* ordered In0.125Ga0.875As0.125P0.875 [No. 6], middle dopant pair: r2SCAN calculated maximum gap around the Fermi energy 1.626 eV, calculated energy gap between occupied and unoccupied states 1.626 eV
* Cu2RuTi3 [No. 123], neutral Ti vacancy (next to 4 Cu and 4 Ru), calculated in a cell of 24 atoms: r2SCAN average outward displacement of the defect's nearest neighbors -0.138 Å, largest displacement of a host atom 0.315 Å
* famatinite (Cu3SbS4), In substituting for Sb, 1 of 4 replaced: r²SCAN+SOC density of states within about 0.4 eV of the Fermi energy 0.389 states/eV per atom
* RbO2F2 [No. 12]: MS-B86bl calculated band gap 0.00 eV
* Pt3Se4Te2, In substituting for Pt (next to 3 Se and 3 Te) in a sheet, 1 in 9: LDA (remark: doubtful) electron work function 5.24 eV
* RhMgSi2 [No. 63], neutral antisite Rh on the Si sublattice, pure-element reservoirs, 32-atom supercell: PET-OMat-S (machine-learned potential) formation energy 0.02 eV
* TiZnBaSe4 [No. 125], (100) surface, 4.1 Å thick film: HSE06 calculated band gap 2.91 eV
* Zr2Ti3C2N3 [No. 12], Hf substituting for Zr, 25% Hf-doped: r2SCAN density of states within about 0.4 eV of the Fermi energy 0.311 states/eV per atom
* beryllium diphosphide [No. 14], (001) surface, 10.3 Å thick film: HSEsol calculated Eg (direct) 0.904 eV
* ZrMoO5 [C2/c], N substituting for O (site 2 of 3), 10% N: HSE06 (remark: doubtful) calculated maximum gap around the Fermi energy 2.402 eV
* Cr6Ta7 [No. 166], (10-11) surface, 12.6 Å thick film: r2SCAN specific surface energy 3.24 J/m2
* Ni3CoFe3 [No. 160], (11-20) surface, 6.2 Å thick film: PBEsol density of states within about 0.2 eV of the Fermi energy 1.029 states/eV per atom, degree of spin polarisation around EF -70.84 %, highest spin moment of any atom 2.965 Bohr magnetons